Simulation summary

With r²SCAN+U, we obtain for SrLaAlVO₆ (I4̄) a total magnetic moment per atom of 0.00 μB/atom.

Calculations on Mg₆MnO₈ (Cmcm) with HSE06 yield a total magnetic moment per atom of 0.00 μB/atom.

Calculations on Na₂SrTeI₂ (P4/nmm) with r²SCAN+rVV10 yield a total magnetic moment per atom of 0.00 μB/atom.

Calculations on K₈Na₇MoC₁₆ (Pm) with r²SCAN (remark: the magnetic order is undecided) yield a total magnetic moment per atom of 0.03 μB/atom.

Calculations on Mg₁₅PtTi₁₆O₄₈ (P1) with r²SCAN yield a total magnetic moment per atom of 0.00 μB/atom.

Calculations on KCa₂Au₄ (I4/mmm) with GGA-PBEsol yield a total magnetic moment per atom of 0.00 μB/atom.

Calculations on Zr₅PbB₈Bi (P3m1) with r²SCAN+rVV10 yield a total magnetic moment per atom of 0.00 μB/atom.

With r²SCAN, we obtain for Gd2MgGeO6 (P21/c) a total magnetic moment per atom of 0.00 μB/atom.

Calculations on YScS₃ (R3c) with r²SCAN yield a total magnetic moment per atom of 0.00 μB/atom.

Calculations on BaTeI (Immm) with r²SCAN+rVV10 yield a total magnetic moment per atom of 0.00 μB/atom.

With r²SCAN+rVV10, we obtain for CaPb₂MgTe₂O₁₂ (Cmm2) a total magnetic moment per atom of 0.00 μB/atom.

Calculations on LaCuOS (P4/nmm) with r²SCAN yield a total magnetic moment per atom of 0.00 μB/atom.

With r²SCAN, we obtain for rock salt SnTe (Fm3̄m) a total magnetic moment per atom of 0.00 μB/atom.

With r²SCAN, we obtain for Ba₁₂TiO₈(O₂)₆ (P4̄) a total magnetic moment per atom of 0.00 μB/atom.

With r²SCAN, we obtain for Y₂Mo₃O₁₂ (C2/c) a total magnetic moment per atom of 0.00 μB/atom.

With r²SCAN, we obtain for Hf₂₆Ta₄Mo₂C₁₉N₁₃ (P4/mmm) a total magnetic moment per atom of 0.00 μB/atom.